Q: What does RPBE on rescaled r2SCAN geometries give for the Al-Ti complex formed by replacing two Ru atoms with one Al and one Ti in ruthenium (space group P6_3/mmc) (96-site supercell, pair separation 2.77 Å, lattice-site separation 2.65 Å, 4 common host neighbors) (remark: the same calculation in r2SCAN missed its lab check on indium's pairs in Cu and Ag; may not be converged with the k-mesh)?
A: The binding energy (positive if they attract) is -0.033 eV.